MgNiFe4O8 [C2/m]
functional: r2SCAN+U
vibrational free energy F_vib at T = 50 K: 69 meV/atom
vibrational free energy F_vib at T = 100 K: 68 meV/atom
vibrational free energy F_vib at T = 200 K: 62 meV/atom
vibrational free energy F_vib at T = 298 K: 48 meV/atom
vibrational free energy F_vib at T = 600 K: -29 meV/atom
vibrational free energy F_vib at T = 1000 K: -186 meV/atom

VSr2O4 [P2_1/c]
functional: r2SCAN+U
vibrational free energy F_vib at T = 50 K: 56 meV/atom
vibrational free energy F_vib at T = 100 K: 53 meV/atom
vibrational free energy F_vib at T = 200 K: 40 meV/atom
vibrational free energy F_vib at T = 298 K: 19 meV/atom
vibrational free energy F_vib at T = 600 K: -84 meV/atom
vibrational free energy F_vib at T = 1000 K: -278 meV/atom